crystal, system, functional, remark, result
gas-phase reaction Al(iPr-amd)I2 → Al(CH3)I2 + CH3CH(CH3)NCNCH(CH3)CH3, "iPr-amd: N,N'-diisopropylacetamidinate", ωB97M(2)//PBE0-D3(BJ), "the same calculation in ωB97M-V missed its lab check on main-group barriers; the saddle lies below the separated products; a bond opens before this saddle, over an unknown barrier", activation enthalpy at 298 K (one step) 258.4 kJ/mol
gas-phase reaction GeH3(iPr) → GeH2 + C3H8, -, r2SCAN-D4//PBE0-D3(BJ), the same calculation in ωB97M-V missed its lab check, enthalpy of activation at 298 K (one step) 225.9 kJ/mol
the gas-phase reaction SiCl3(NHiPr) → SiCl3(NH2) + propene, -, r2SCAN-D4//PBE0-D3(BJ), not checked against measurements, enthalpy of activation at 298 K (one step) 266.6 kJ/mol
reaction of Al(C2H5)3 with HCl to form Al(C2H5)2Cl and C2H6 in the gas phase, -, PBE0-D3(BJ)//ωB97X-D3(BJ), the same calculation in ωB97M-V missed its lab check on activation energies, enthalpic barrier at 298 K from infinitely separated reactants along the singlet reaction path -21.9 kJ/mol
gas-phase reaction MoOF4 + Si(OH)3(Si(OH)3) → MoO(Si(OH)3)F3 + SiF(OH)3, "second reactant: a molecular model of an oxygen vacancy, which is an Si-Si bond; surface modeled: silica", PBE0-D3(BJ)//ωB97X-D3(BJ) (ωB97X-V for some structures), "not checked against measurements; another of the model's groups binds in the highest saddle, which may lie too low", enthalpic barrier at 298 K from infinitely separated reactants along the singlet reaction path 61.3 kJ/mol
gas-phase reaction MoCl5 + SiH(NH2)3 → MoHCl4 + SiCl(NH2)3, second reactant: a molecular model of a hydride on nitride; surface modeled: silicon nitride, ωB97M-V//ωB97X-D3(BJ), not checked against measurements, "enthalpy of activation at 298 K (doublet pathway, from separated reactants) -10.1 kJ/mol"
gas-phase reaction Ge(hmds)2 + HF → GeF(hmds) + SiMe3(NHSiMe3), hmds: bis(trimethylsilyl)amido, r2SCAN-D4//PBE0-D3(BJ), not checked against measurements; the reactants first form a complex; the barrier from the reactants' complex may be much higher, "ΔH^‡ at 298 K for one step, referenced to isolated reactants -23.4 kJ/mol"
gas-phase reaction MoO2Br2 + Si(NH2)(OSiH3)3 → MoO2(NH2)Br + SiBr(OSiH3)3, second reactant: a molecular model of an amino group on oxide; surface modeled: silicon oxynitride, PW6B95-D3(BJ)//ωB97X-D3(BJ), "not checked against measurements; the saddle lies below the separated products; another of the model's groups binds in the highest saddle, which may lie too low", enthalpic barrier at 298 K from infinitely separated reactants along the singlet reaction path 9.9 kJ/mol
gas-phase reaction Zr(OMe)4 → ZrH(OMe)3 + HCHO, -, ωB97M-V//PBE0-D3(BJ), not checked against measurements; the saddle lies below the separated products, "enthalpy of activation at 298 K (one step) 228.1 kJ/mol; Δ‡G (one step, 298 K, 1 bar) 225 kJ/mol; Δ‡G (one step, 500 K, 1 bar) 220 kJ/mol; Δ‡G (one step, 700 K, 1 bar) 214 kJ/mol"
gas-phase reaction Pb(OiPr)2 → Pb(OH)(OiPr) + propene, -, CCSD(T)//PBE0-D3(BJ), not checked against measurements, enthalpy of activation at 298 K (one step) 253.3 kJ/mol
the gas-phase reaction Rh(acac)(chd) + H2 → RhH(chd) + Hacac, "acac: acetylacetonato, chd: 1,3-cyclohexadiene", ωB97M(2)//PBE0-D3(BJ), not checked against measurements; the saddle lies below the separated products; oxidative addition wasn't searched, "ΔH^‡ at 298 K for one step, referenced to isolated reactants 112.9 kJ/mol"
gas-phase oxidative addition NbCp(CO)3 + Si2H6 → Nb(SiH3)2Cp(CO)3, -, ωB97M-V//ωB97X-D3(BJ), this method missed its lab check on activation energies, enthalpic barrier at 298 K from infinitely separated reactants along the singlet reaction path -19.0 kJ/mol
gas-phase reaction NHCHCHNH → NHCHCN + H2, -, ωB97M-V//PBE0-D3(BJ), this method missed its lab check on main-group barriers, activation enthalpy at 298 K (one step) 403.9 kJ/mol
reaction of TaCl5 with HI to form TaCl4I and HCl in the gas phase, -, PBE0-D3(BJ)//ωB97X-D3(BJ), the same calculation in ωB97M-V missed its lab check on activation energies, enthalpic barrier at 298 K from infinitely separated reactants along the singlet reaction path 13.4 kJ/mol
gas-phase reaction Si2H6 + H2O → SiH2(SiH3)(OH) + H2, -, ωB97M-V//PBE0-D3(BJ), not checked against measurements; the barrier from the reactants' complex may be much higher, "ΔH^‡ at 298 K for one step, referenced to isolated reactants 149.6 kJ/mol; ΔG^‡ at 298 K, 1 bar for one step, referenced to isolated reactants 188 kJ/mol; ΔG^‡ at 500 K, 1 bar for one step, referenced to isolated reactants 216 kJ/mol; ΔG^‡ at 700 K, 1 bar for one step, referenced to isolated reactants 243 kJ/mol"
gas-phase reaction PdCp(allyl) + NH3 → Pd(allyl)(NH2) + CpH, -, ωB97M(2)//PBE0-D3(BJ), not checked against measurements; the saddle lies below the separated products; the barrier from the reactants' complex may be much higher, "ΔH^‡ at 298 K for one step, referenced to isolated reactants 94.4 kJ/mol"